Calculated properties

r2SCAN run on SnSiGe2 (P-4m2) (remark: doubtful: differences from other cells or methods may come from unequal k-meshes, smearings or other settings) finished: bulk elastic modulus = 68 GPa
SevenNet-l3i5+D3(BJ) (machine-learned potential) run on Bi8Se9 (R-3m) finished: bulk elastic modulus = 38 GPa
EAM (force field) run on TiCuAl2 (R3m) finished: bulk elastic modulus = 83 GPa
SevenNet-0 (machine-learned potential) run on C15 ThIr2 finished: bulk elastic modulus = 205 GPa
MACE-MPA-0 (machine-learned potential) run on HfSi5N8 (R-3m) finished: bulk elastic modulus = 264 GPa
MACE-MPA-0 (machine-learned potential) run on HfVO4 (Pmn21) finished: bulk elastic modulus = 141 GPa
MACE-MPA-0 (machine-learned potential) run on EuSrTi2O6 (P4/mmm) finished: bulk elastic modulus = 177 GPa
LDA run on Ga2BP3 (Cc) finished: bulk elastic modulus = 111 GPa
MACE-MPA-0 (machine-learned potential) run on ordered In1.5Al0.5O3 (R3) finished: bulk elastic modulus = 165 GPa
GFN1-xTB (tight binding) run on In2GaP2As (I-4m2) finished: bulk elastic modulus = 66 GPa
PET-OMAD-S (machine-learned potential) run on SnCSi6 (R3m) finished: bulk elastic modulus = 95 GPa
PBEsol run on AlP (P-6m2) finished: bulk elastic modulus = 95 GPa [experimental value: AlP (F-43m): bulk modulus 95 GPa]
PBEsol run on body-centered cubic Nb finished: bulk elastic modulus = 184 GPa [experimental value: bulk modulus 170.3 GPa (bcc)]
PET-OMat-S (machine-learned potential) run on ordered Ge1.5Sn1.5N4 (P-6) finished: bulk elastic modulus = 92 GPa
SevenNet-l3i5 (machine-learned potential) run on W2MoSi6 (C2/m) finished: bulk elastic modulus = 215 GPa
PET-OMat-S (machine-learned potential) run on GaAlBN3 (P3m1) finished: bulk elastic modulus = 213 GPa